Relaxed structures from a DFT study of W on Si's site near the interface of pseudomorphic Si0.75Ge0.25 on Si(001)

They can include metastable forms and reference structures, such as a clean host or a free molecule. Learned potentials proposed many of the starting structures, and made any amorphous part.

A periodic cell (Ge30Si209W, net moment 2 μB), relaxed in HSE06:
240
Lattice="12.174 0 0 0 12.174 0 0 0 32.9198" pbc="T T T"
Si 7.913 0.604 0.678
Si 11.562 1.86 0.684
Si 3.036 3.036 0.703
Si 6.677 4.293 0.681
Ge 10.342 5.479 0.706
Si 1.828 6.688 0.701
Si 5.467 7.931 0.698
Ge 9.119 9.14 0.706
Ge 0.629 10.312 0.682
Si 4.268 11.57 0.707
Si 6.104 6.115 2.046
Ge 0.012 0.03 2.078
Si 3.659 1.22 2.071
Ge 7.309 2.449 2.074
Si 10.969 3.637 2.097
Si 2.404 4.854 2.052
Si 9.749 7.314 2.112
Si 1.23 8.482 2.1
Si 4.854 9.743 2.078
Si 8.468 10.984 2.079
Ge 4.247 5.501 3.43
Si 7.909 6.716 3.427
Si 1.865 0.614 3.457
Si 5.468 1.801 3.453
Si 9.163 3.035 3.467
Si 0.602 4.28 3.451
Si 11.58 7.896 3.466
Si 3.038 9.14 3.458
Si 6.666 10.359 3.451
Ge 10.303 11.574 3.487
Si 6.087 0.008 4.829
Ge 8.532 4.884 4.844
Si 0.004 6.081 4.848
Si 3.608 7.324 4.833
Si 7.29 8.522 4.777
Si 10.971 9.711 4.816
Si 2.466 10.979 4.814
Si 9.72 1.251 4.884
Ge 1.211 2.438 4.859
Ge 4.868 3.63 4.87
Si 7.886 0.649 6.21
Si 10.383 5.468 6.242
Si 1.82 6.686 6.216
Ge 5.478 7.889 6.197
Ge 9.13 9.085 6.189
Ge 0.617 10.37 6.209
Si 4.26 11.622 6.189
Si 11.535 1.827 6.26
Si 3.028 3.053 6.279
Si 6.707 4.257 6.256
Si 12.17 0.027 7.631
Si 3.655 1.228 7.611
Si 7.304 2.444 7.611
Si 10.963 3.653 7.625
Si 2.427 4.882 7.616
Si 6.079 6.056 7.618
Si 9.715 7.253 7.604
Si 1.205 8.502 7.572
Ge 4.88 9.794 7.59
Ge 8.542 10.986 7.6
Si 1.83 0.624 8.973
Si 5.476 1.86 8.97
Si 9.134 3.028 8.979
Si 0.612 4.271 8.992
Si 4.26 5.448 8.98
Si 7.902 6.652 8.966
Ge 11.544 7.926 8.986
Ge 3.003 9.148 8.991
Si 6.712 10.371 8.986
Si 10.376 11.58 9.018
Si 1.245 2.444 10.335
Si 8.499 4.84 10.331
Ge 6.116 0.036 10.372
Si 9.731 1.217 10.361
Si 4.865 3.648 10.37
Si 0.013 6.087 10.364
Ge 3.658 7.272 10.398
Ge 7.321 8.52 10.357
Si 10.951 9.768 10.407
Si 2.373 10.99 10.368
Ge 11.589 1.802 11.741
Si 3.037 3.037 11.729
Si 6.704 4.245 11.722
Ge 10.318 5.514 11.731
Si 7.952 0.633 11.784
Si 1.792 6.691 11.768
Si 5.503 7.892 11.774
Si 9.136 9.166 11.776
Si 0.605 10.348 11.766
Ge 4.219 11.583 11.758
Si 3.601 1.245 13.143
Si 7.32 2.457 13.121
Si 2.386 4.846 13.086
Si 6.164 6.078 13.099
Si 9.708 7.348 13.141
Si 1.242 8.532 13.121
Ge 10.942 3.661 13.176
Ge 4.883 9.718 13.181
Si 8.53 10.976 13.152
Si 0.007 12.139 13.161
Si 1.82 0.586 14.517
Ge 5.475 1.819 14.514
Si 9.08 3.075 14.54
Si 0.632 4.262 14.529
W 4.265 5.479 14.524
Si 7.925 6.712 14.536
Ge 11.562 7.958 14.511
Si 3.015 9.13 14.548
Si 10.351 11.561 14.518
Si 6.735 10.359 14.55
Ge 9.713 1.225 15.912
Ge 1.225 2.424 15.922
Si 8.511 4.891 15.912
Ge 0.016 6.083 15.933
Si 7.314 8.528 15.906
Si 10.944 9.78 15.926
Si 2.425 10.96 15.902
Si 6.085 12.147 15.926
Si 4.889 3.628 15.986
Si 3.637 7.358 15.963
Si 7.876 0.6 17.309
Si 11.552 1.833 17.319
Si 3.058 3.041 17.329
Si 6.718 4.277 17.306
Si 10.323 5.471 17.298
Si 1.843 6.712 17.334
Si 5.497 7.939 17.289
Si 9.128 9.137 17.281
Si 0.605 10.364 17.279
Si 4.249 11.56 17.274
Si 9.734 7.311 18.646
Si 12.17 0.002 18.658
Si 3.653 1.202 18.663
Si 7.309 2.441 18.663
Si 10.948 3.659 18.666
Si 2.443 4.874 18.671
Si 6.086 6.103 18.651
Si 1.207 8.544 18.661
Si 4.871 9.753 18.656
Si 8.512 10.953 18.656
Si 1.822 0.608 20.019
Si 5.478 1.832 20.016
Si 9.131 3.043 20.027
Si 0.607 4.27 20.017
Si 4.268 5.488 20.02
Si 7.91 6.707 20.012
Si 11.556 7.921 20.013
Si 3.042 9.141 20.012
Si 6.692 10.356 20.022
Si 10.342 11.565 20.013
Si 6.089 0.009 21.378
Si 9.74 1.216 21.379
Si 1.215 2.44 21.373
Si 4.87 3.658 21.375
Si 8.518 4.878 21.372
Si 12.171 6.096 21.373
Si 3.649 7.314 21.373
Si 7.299 8.528 21.377
Si 10.948 9.743 21.376
Si 2.433 10.96 21.379
Si 7.914 0.613 22.738
Si 11.566 1.829 22.734
Si 3.041 3.051 22.731
Si 6.695 4.266 22.734
Si 10.345 5.484 22.731
Si 1.823 6.704 22.731
Si 5.474 7.92 22.734
Si 9.124 9.136 22.737
Si 0.604 10.351 22.733
Si 4.26 11.574 22.733
Si 12.172 0.004 24.093
Si 3.649 1.226 24.091
Si 7.304 2.44 24.093
Si 10.954 3.658 24.09
Si 2.431 4.877 24.089
Si 6.084 6.092 24.092
Si 9.736 7.308 24.092
Si 1.213 8.527 24.093
Si 4.868 9.747 24.092
Si 8.519 10.962 24.098
Si 5.476 1.831 25.448
Si 0.606 4.268 25.449
Si 4.257 5.483 25.448
Si 3.041 9.139 25.448
Si 1.824 0.617 25.45
Si 9.129 3.048 25.451
Si 7.911 6.699 25.451
Si 11.561 7.918 25.452
Si 6.692 10.352 25.453
Si 10.347 11.572 25.454
Si 6.082 0.005 26.809
Si 9.738 1.224 26.814
Si 1.215 2.443 26.809
Si 4.867 3.657 26.806
Si 8.517 4.871 26.81
Si 12.17 6.092 26.811
Si 3.649 7.311 26.804
Si 7.304 8.525 26.809
Si 10.955 9.745 26.811
Si 2.433 10.965 26.808
Si 7.907 0.614 28.168
Si 11.565 1.835 28.171
Si 3.043 3.051 28.167
Si 6.69 4.262 28.168
Si 10.343 5.479 28.168
Si 1.825 6.704 28.165
Si 5.476 7.914 28.161
Si 9.128 9.137 28.169
Si 0.609 10.355 28.166
Si 4.256 11.572 28.17
Si 0.003 0.007 29.525
Si 3.65 1.226 29.53
Si 7.296 2.436 29.53
Si 10.954 3.659 29.535
Si 2.435 4.879 29.524
Si 6.076 6.088 29.524
Si 9.731 7.306 29.522
Si 1.22 8.53 29.525
Si 4.87 9.74 29.518
Si 8.519 10.964 29.528
Si 1.826 0.615 30.889
Si 5.472 1.832 30.897
Si 9.122 3.044 30.887
Si 0.615 4.27 30.886
Si 4.254 5.485 30.893
Si 7.9 6.701 30.877
Si 11.562 7.913 30.871
Si 3.053 9.13 30.883
Si 6.689 10.354 30.882
Si 10.35 11.579 30.88
Si 1.218 2.443 32.248
Si 8.492 4.871 32.23
Si 0.018 6.103 32.238
Si 7.272 8.52 32.235
Si 10.951 9.74 32.212
Si 2.473 10.965 32.232
Si 6.084 0.001 32.251
Si 9.741 1.223 32.252
Si 4.854 3.659 32.257
Si 3.648 7.309 32.26

A periodic cell (Ge30Si209W, charge -1, net moment 1 μB), relaxed in HSE06:
240
Lattice="12.174 0 0 0 12.174 0 0 0 32.9198" pbc="T T T"
Si 7.914 0.599 0.682
Si 11.564 1.855 0.688
Si 3.037 3.032 0.707
Si 6.678 4.289 0.685
Ge 10.343 5.475 0.71
Si 1.83 6.684 0.705
Si 5.468 7.927 0.702
Ge 9.12 9.135 0.71
Ge 0.63 10.307 0.686
Si 4.27 11.565 0.71
Ge 0.013 0.026 2.083
Si 3.661 1.215 2.074
Ge 7.31 2.445 2.078
Si 10.971 3.633 2.101
Si 2.407 4.85 2.057
Si 6.105 6.11 2.05
Si 9.75 7.309 2.116
Si 1.231 8.477 2.105
Si 4.854 9.739 2.082
Si 8.469 10.98 2.083
Ge 4.249 5.497 3.437
Si 7.91 6.712 3.432
Si 1.868 0.609 3.461
Si 5.469 1.797 3.458
Si 9.165 3.032 3.471
Si 0.604 4.275 3.456
Si 11.581 7.891 3.47
Si 3.04 9.135 3.462
Si 6.666 10.355 3.454
Ge 10.305 11.569 3.491
Si 6.088 0.004 4.834
Ge 8.533 4.88 4.85
Si 3.61 7.32 4.84
Si 7.29 8.519 4.782
Si 10.972 9.706 4.819
Si 2.468 10.974 4.819
Si 9.721 1.248 4.887
Ge 1.214 2.433 4.864
Ge 4.87 3.625 4.878
Si 0.006 6.077 4.852
Si 7.888 0.648 6.213
Si 10.385 5.464 6.247
Si 1.822 6.681 6.223
Ge 5.479 7.885 6.205
Ge 9.13 9.083 6.192
Ge 0.618 10.363 6.213
Si 4.261 11.618 6.196
Si 11.538 1.822 6.262
Si 3.03 3.048 6.286
Si 6.709 4.254 6.263
Si 12.171 0.02 7.633
Si 3.658 1.223 7.619
Si 7.305 2.439 7.618
Si 10.966 3.646 7.627
Si 2.429 4.878 7.624
Si 6.079 6.051 7.626
Si 9.714 7.25 7.606
Si 1.207 8.498 7.579
Ge 4.88 9.791 7.599
Ge 8.544 10.986 7.603
Si 1.829 0.618 8.976
Si 5.477 1.86 8.979
Si 9.139 3.025 8.981
Si 0.612 4.265 8.997
Si 4.261 5.444 8.989
Si 7.906 6.648 8.97
Ge 11.541 7.921 8.989
Ge 3.004 9.139 9.002
Si 6.717 10.37 8.99
Si 10.378 11.576 9.024
Si 1.25 2.438 10.337
Si 8.499 4.832 10.333
Ge 6.116 0.033 10.378
Si 9.734 1.214 10.367
Si 4.867 3.646 10.381
Si 0.014 6.085 10.366
Ge 3.66 7.266 10.41
Ge 7.32 8.518 10.357
Si 10.951 9.762 10.413
Si 2.376 10.985 10.373
Ge 11.593 1.802 11.748
Si 3.029 3.047 11.735
Si 6.706 4.26 11.729
Ge 10.319 5.51 11.735
Si 7.953 0.632 11.79
Si 1.791 6.668 11.773
Si 5.517 7.874 11.779
Si 9.136 9.158 11.781
Si 0.608 10.34 11.772
Ge 4.22 11.579 11.768
Si 3.602 1.25 13.142
Si 7.316 2.46 13.12
Si 2.405 4.848 13.12
Si 6.144 6.072 13.135
Si 1.249 8.52 13.12
Ge 10.946 3.661 13.189
Si 9.706 7.34 13.152
Ge 4.885 9.705 13.179
Si 8.529 10.971 13.155
Si 0.011 12.135 13.165
Si 1.825 0.586 14.522
Ge 5.476 1.818 14.515
Si 9.076 3.074 14.542
Si 0.64 4.263 14.536
W 4.268 5.469 14.53
Si 7.919 6.703 14.543
Ge 11.567 7.95 14.513
Si 3.02 9.117 14.548
Si 10.353 11.556 14.521
Si 6.734 10.348 14.555
Ge 9.714 1.223 15.914
Ge 1.234 2.426 15.929
Si 8.505 4.884 15.921
Ge 0.024 6.081 15.944
Si 3.647 7.334 15.934
Si 7.308 8.517 15.913
Si 10.946 9.773 15.929
Si 2.43 10.952 15.897
Si 6.085 12.143 15.922
Si 4.887 3.637 15.961
Si 7.875 0.596 17.311
Si 11.558 1.829 17.319
Si 3.078 3.035 17.331
Si 6.707 4.258 17.31
Si 10.323 5.465 17.298
Si 1.859 6.72 17.334
Si 5.482 7.933 17.291
Si 9.126 9.131 17.281
Si 0.609 10.358 17.28
Si 4.25 11.554 17.277
Si 6.088 6.097 18.647
Si 9.735 7.305 18.648
Si 3.652 1.197 18.668
Si 7.314 2.437 18.671
Si 10.95 3.655 18.668
Si 2.445 4.871 18.666
Si 1.206 8.537 18.667
Si 4.875 9.747 18.66
Si 8.514 10.948 18.657
Si 12.173 12.171 18.659
Si 1.824 0.599 20.023
Si 5.481 1.824 20.018
Si 9.136 3.034 20.032
Si 0.612 4.266 20.014
Si 4.269 5.483 20.018
Si 7.908 6.701 20.01
Si 11.555 7.919 20.017
Si 3.043 9.138 20.014
Si 6.692 10.354 20.025
Si 10.344 11.56 20.014
Si 6.093 0.006 21.384
Si 9.745 1.21 21.384
Si 1.217 2.435 21.372
Si 4.872 3.654 21.374
Si 8.521 4.873 21.372
Si 12.172 6.09 21.372
Si 3.651 7.308 21.372
Si 7.301 8.523 21.377
Si 10.946 9.739 21.381
Si 2.433 10.953 21.384
Si 7.917 0.609 22.743
Si 11.571 1.823 22.738
Si 3.043 3.046 22.731
Si 6.697 4.261 22.734
Si 10.347 5.479 22.732
Si 1.824 6.699 22.731
Si 5.475 7.915 22.734
Si 9.123 9.132 22.741
Si 0.603 10.344 22.738
Si 4.262 11.568 22.737
Si 3.651 1.221 24.093
Si 7.307 2.437 24.096
Si 10.957 3.653 24.092
Si 2.433 4.871 24.09
Si 6.085 6.087 24.092
Si 9.737 7.303 24.094
Si 1.214 8.52 24.096
Si 4.869 9.741 24.094
Si 8.52 10.957 24.102
Si 0.001 12.172 24.098
Si 4.259 5.478 25.449
Si 1.827 0.611 25.454
Si 5.478 1.827 25.451
Si 9.132 3.044 25.454
Si 0.608 4.263 25.451
Si 7.912 6.694 25.452
Si 11.562 7.912 25.455
Si 3.042 9.133 25.45
Si 6.692 10.348 25.456
Si 10.348 11.567 25.458
Si 6.083 0.001 26.812
Si 9.739 1.22 26.817
Si 1.217 2.438 26.812
Si 4.868 3.652 26.808
Si 8.519 4.867 26.813
Si 12.171 6.087 26.814
Si 3.65 7.305 26.806
Si 7.305 8.52 26.811
Si 10.957 9.739 26.814
Si 2.436 10.959 26.811
Si 7.908 0.609 28.171
Si 11.567 1.831 28.174
Si 3.045 3.046 28.17
Si 6.691 4.258 28.171
Si 10.344 5.474 28.172
Si 1.827 6.699 28.168
Si 5.477 7.909 28.164
Si 9.13 9.132 28.172
Si 0.611 10.35 28.169
Si 4.258 11.567 28.173
Si 0.005 0.002 29.528
Si 3.651 1.222 29.533
Si 7.297 2.432 29.533
Si 10.955 3.654 29.539
Si 2.436 4.874 29.527
Si 6.078 6.084 29.527
Si 9.733 7.301 29.526
Si 1.221 8.525 29.528
Si 4.872 9.735 29.521
Si 8.52 10.96 29.531
Si 1.827 0.61 30.892
Si 5.473 1.827 30.9
Si 9.123 3.039 30.89
Si 0.616 4.266 30.889
Si 4.255 5.48 30.896
Si 7.901 6.696 30.881
Si 11.564 7.908 30.875
Si 3.054 9.125 30.887
Si 6.691 10.349 30.886
Si 10.351 11.574 30.883
Si 8.493 4.866 32.234
Si 0.02 6.099 32.242
Si 7.273 8.515 32.238
Si 10.953 9.735 32.216
Si 2.475 10.961 32.236
Si 9.742 1.218 32.256
Si 1.22 2.439 32.251
Si 4.855 3.654 32.261
Si 3.649 7.304 32.264
Si 6.086 12.17 32.254

A periodic cell (Ge30Si209W, charge -2), relaxed in HSE06:
240
Lattice="12.174 0 0 0 12.174 0 0 0 32.9198" pbc="T T T"
Si 7.908 0.597 0.686
Si 11.557 1.851 0.694
Si 3.031 3.029 0.714
Si 6.673 4.287 0.69
Ge 10.336 5.468 0.718
Si 1.822 6.679 0.711
Si 5.463 7.925 0.707
Ge 9.115 9.133 0.715
Ge 0.624 10.303 0.693
Si 4.262 11.565 0.719
Ge 0.002 0.02 2.093
Si 3.647 1.213 2.088
Ge 7.301 2.441 2.086
Si 10.956 3.623 2.115
Si 2.393 4.845 2.067
Si 6.096 6.107 2.058
Si 9.74 7.305 2.124
Si 1.218 8.47 2.114
Si 4.846 9.735 2.091
Si 8.458 10.976 2.09
Ge 4.237 5.493 3.446
Si 7.899 6.706 3.443
Si 1.849 0.609 3.479
Si 5.459 1.793 3.467
Si 9.15 3.019 3.493
Si 0.587 4.271 3.469
Si 11.566 7.887 3.486
Si 3.027 9.129 3.47
Si 6.658 10.348 3.468
Ge 10.29 11.562 3.504
Si 6.077 -0.001 4.845
Si 7.279 8.51 4.8
Si 10.948 9.7 4.839
Si 2.45 10.965 4.828
Si 9.7 1.229 4.914
Ge 1.181 2.431 4.889
Ge 4.854 3.619 4.888
Ge 8.516 4.873 4.866
Si 12.156 6.07 4.871
Si 3.596 7.315 4.851
Si 7.87 0.617 6.25
Si 1.803 6.676 6.233
Ge 5.466 7.873 6.221
Ge 9.113 9.068 6.228
Ge 0.595 10.368 6.225
Si 4.248 11.609 6.198
Si 11.5 1.829 6.301
Si 3.01 3.042 6.296
Si 6.692 4.243 6.28
Si 10.359 5.46 6.276
Si 3.636 1.208 7.619
Si 7.294 2.425 7.632
Si 2.408 4.871 7.633
Si 6.059 6.038 7.647
Si 1.177 8.496 7.582
Ge 4.869 9.787 7.607
Si 12.152 0.025 7.657
Si 10.909 3.652 7.682
Si 9.69 7.235 7.654
Ge 8.503 10.946 7.664
Si 1.815 0.627 8.998
Si 5.465 1.824 8.965
Si 0.59 4.262 9.011
Si 4.236 5.43 9.005
Si 7.871 6.628 9.021
Ge 11.534 7.91 9.02
Ge 2.976 9.157 8.981
Si 10.357 11.577 9.045
Si 9.067 3.046 9.062
Si 6.674 10.301 9.069
Ge 6.101 0.015 10.394
Si 9.717 1.216 10.396
Si 1.244 2.451 10.366
Si 4.86 3.6 10.359
Si 0.001 6.064 10.401
Ge 3.619 7.293 10.381
Si 10.921 9.758 10.427
Si 2.355 10.984 10.382
Si 8.372 4.842 10.457
Ge 7.219 8.419 10.48
Si 3.045 3.064 11.742
Ge 10.294 5.478 11.746
Si 7.936 0.636 11.806
Ge 11.593 1.803 11.764
Si 1.807 6.652 11.783
Si 9.089 9.162 11.788
Si 0.588 10.325 11.781
Ge 4.203 11.569 11.778
Si 6.519 4.302 11.873
Si 5.379 7.721 11.925
Si 3.634 1.262 13.145
Si 7.332 2.482 13.124
Si 2.821 4.984 13.098
Si 9.688 7.336 13.121
Si 1.24 8.505 13.125
Ge 11.085 3.7 13.216
Ge 4.849 9.684 13.181
Si 8.506 10.974 13.173
Si 0.023 12.131 13.171
Si 5.303 5.799 13.409
Si 1.855 0.579 14.519
Ge 5.492 1.891 14.548
Si 9.139 3.097 14.522
Si 0.904 4.341 14.469
Si 7.95 6.728 14.548
Ge 11.548 7.924 14.525
Si 10.357 11.548 14.517
Si 3.026 9.056 14.578
Si 6.695 10.357 14.554
Si 4.91 3.813 15.848
W 6.026 6.08 15.777
Si 3.748 7.213 15.825
Si 6.081 0.004 15.906
Ge 9.738 1.232 15.892
Ge 1.292 2.458 15.897
Si 8.519 4.869 15.898
Ge 0.079 6.053 15.926
Si 7.292 8.548 15.906
Si 10.94 9.765 15.926
Si 2.445 10.924 15.888
Si 3.163 3.101 17.249
Si 7.894 0.602 17.287
Si 11.592 1.856 17.278
Si 6.69 4.178 17.311
Si 10.344 5.453 17.265
Si 1.949 6.719 17.258
Si 5.402 7.997 17.288
Si 9.116 9.131 17.276
Si 0.619 10.36 17.264
Si 4.262 11.562 17.262
Si 0.029 0.02 18.625
Si 3.687 1.246 18.605
Si 10.975 3.661 18.649
Si 2.459 4.877 18.623
Si 6.074 6.091 18.625
Si 9.771 7.303 18.61
Si 1.26 8.524 18.608
Si 8.543 10.962 18.644
Si 7.357 2.426 18.681
Si 4.904 9.784 18.68
Si 7.928 6.701 19.947
Si 1.861 0.631 19.978
Si 5.497 1.833 19.999
Si 9.175 3.042 20.027
Si 0.638 4.272 19.986
Si 4.269 5.484 19.98
Si 11.598 7.917 19.968
Si 3.06 9.144 19.998
Si 6.733 10.373 20.026
Si 10.377 11.581 19.99
Si 4.883 3.666 21.349
Si 8.532 4.887 21.341
Si 0.019 6.097 21.346
Si 3.667 7.308 21.349
Si 7.327 8.514 21.342
Si 10.979 9.74 21.339
Si 2.453 10.975 21.35
Si 6.112 0.021 21.374
Si 9.775 1.216 21.378
Si 1.24 2.446 21.351
Si 7.937 0.621 22.73
Si 11.598 1.832 22.727
Si 3.062 3.051 22.716
Si 6.711 4.269 22.708
Si 10.362 5.49 22.706
Si 1.84 6.705 22.714
Si 5.495 7.915 22.706
Si 9.15 9.132 22.707
Si 0.624 10.356 22.709
Si 4.277 11.574 22.718
Si 0.018 0.002 24.083
Si 3.663 1.224 24.079
Si 7.321 2.449 24.081
Si 10.97 3.664 24.074
Si 2.445 4.876 24.075
Si 6.098 6.091 24.074
Si 9.756 7.31 24.075
Si 1.228 8.529 24.074
Si 4.885 9.741 24.071
Si 8.536 10.956 24.077
Si 1.84 0.612 25.444
Si 5.491 1.831 25.437
Si 9.145 3.052 25.441
Si 0.619 4.27 25.438
Si 4.271 5.482 25.435
Si 7.926 6.699 25.435
Si 11.577 7.92 25.44
Si 3.056 9.136 25.434
Si 6.707 10.349 25.437
Si 10.36 11.569 25.441
Si 6.093 0.002 26.798
Si 9.747 1.222 26.803
Si 1.223 2.441 26.801
Si 4.876 3.655 26.798
Si 8.528 4.873 26.802
Si 0.006 6.092 26.804
Si 3.658 7.307 26.795
Si 7.313 8.522 26.799
Si 10.964 9.742 26.804
Si 2.445 10.959 26.801
Si 7.915 0.611 28.162
Si 11.572 1.832 28.166
Si 3.05 3.048 28.162
Si 6.698 4.261 28.163
Si 10.351 5.479 28.164
Si 1.834 6.701 28.162
Si 5.484 7.911 28.156
Si 9.135 9.135 28.164
Si 0.618 10.35 28.163
Si 4.267 11.568 28.165
Si 0.007 0.002 29.523
Si 3.653 1.222 29.528
Si 7.299 2.432 29.527
Si 10.957 3.654 29.533
Si 2.438 4.873 29.523
Si 6.079 6.084 29.523
Si 9.735 7.302 29.522
Si 1.223 8.524 29.526
Si 4.875 9.735 29.517
Si 8.521 10.96 29.527
Si 1.828 0.609 30.891
Si 5.473 1.828 30.898
Si 9.123 3.039 30.889
Si 0.616 4.264 30.888
Si 4.255 5.48 30.896
Si 7.901 6.697 30.879
Si 11.564 7.906 30.875
Si 3.055 9.125 30.886
Si 6.69 10.35 30.886
Si 10.352 11.573 30.881
Si 8.489 4.865 32.235
Si 0.014 6.094 32.246
Si 7.269 8.513 32.24
Si 10.949 9.733 32.218
Si 2.471 10.958 32.239
Si 9.738 1.216 32.257
Si 1.215 2.436 32.255
Si 4.851 3.652 32.264
Si 3.644 7.302 32.267
Si 6.08 12.17 32.257
